DFT results

* trigonal YCe2O3 in P-3m1: MS2 (remark: doubtful) N(E) within ~0.2 eV of EF 0.922 states/eV per atom